Computed values

At the r²SCAN+rVV10 level, an unsupported 6-cation-layer HfO2 (001) slab cleaved from the monoclinic P21/c phase (2×1 cell, bare, doped with 1 La for Hf and 1 interstitial H per 53 Å² cell, dopants in the middle layers) (remark: not checked against measurements) shows a doping reaction energy (reactants: H2O and hexagonal La2O3, by-product: monoclinic HfO2) of 0.948 eV per La and a magnitude of the dopant-induced change in the vacuum potential step across the slab of 0.22 eV.

According to r²SCAN on r²SCAN+rVV10 geometries, an unsupported 6-cation-layer Hf0.5Zr0.5O2 (-111) slab cleaved from the monoclinic P21/c phase (Hf and Zr in alternate planes, bare, doped with 1 La for Hf and 1 interstitial H per 44 Å² cell, dopants in the outermost cation layer) (remark: not checked against measurements) has a doping reaction energy (reactants: H2O and hexagonal La2O3, by-product: monoclinic HfO2) of -1.768 eV per La and a vacuum-level offset of the doped film minus that of the undoped film (dopant-side face relative to the opposite face) of -1.28 eV.